wurtzite AlN (P63mc), substitutional Sc impurity at the Al site adjacent to a substitutional Mg impurity at the Al site, charge 0, spin 1/2, about Cs symmetry, nucleus: Al with 4 N at 1.89 to 1.90 Å, 2.86 Å from the atom with the most spin
functional: PBEsol on HSE06 geometries
remark: the isotropic part lacks core polarization
isotropic ²⁷Al hyperfine coupling a: 4.13 MHz
axial ²⁷Al hyperfine coupling b (A∥ = a + 2b): 0.34 MHz